isotropic Eliashberg theory in r²SCAN gives RbIrAs (space group #129) a Tc (iso. Eliashberg, r2SCAN) of 0.0 K. DFT (r2SCAN) gives PaPt5 (space group #216) a ρ of 19.23 g/cm³, an energy above the convex hull of competing phases of -22 meV per atom, a cohesive energy (E_coh) of 6.61 eV per atom and a density of states at the Fermi energy of 0.38 per eV per atom. DFT (r2SCAN) predicts that LiIrPtAl (space group R3m) has a ΔHf of -0.80 eV per atom. r²SCAN+rVV10 gives Ba2Mn2Sb2O (space group #194) a CBM effective mass of 0.50 m0. r²SCAN+rVV10 gives Li2Mg2Pt (space group R-3m) a ρ of 5.13 g/cm³, an energy above the convex hull of competing phases of 45 meV per atom, a cohesive energy (E_coh) of 3.05 eV per atom and a density of states at the Fermi energy of 0.35 per eV per atom. r²SCAN+rVV10 predicts that La3CuCl3 (space group #221) has a ΔHf of -1.69 eV per atom. DFT (r2SCAN) gives LuCo3O6 (space group #12) (temperature: 300) a κL along the highest-κ direction at 300 K (r2SCAN, BTE) of 41.12 W/(m K), an isotopically pure average lattice thermal conductivity at 300 K (r2SCAN, BTE) of 28.55 W/(m K), a proportion of heat-carrying phonon scattering due to four-phonon interactions in an r2SCAN BTE calculation at 300 K of 3 % and a cutoff MFP giving half of the total lattice thermal conductivity at 300 K by the BTE with the r2SCAN meta-GGA of 33.0 nm. DFT-PBEsol gives ZrOsP (space group #189) an atomic volume of 15.1 Å^3/atom.